First-principles data

Sc$_2$HfNiCu$_2$Al$_3$ in Amm2 | PET-OMat-S (machine-learned potential) | lowest q = 0 optical phonon frequency ν$_{opt}$ (minus sign if imaginary): 109.1 cm^-1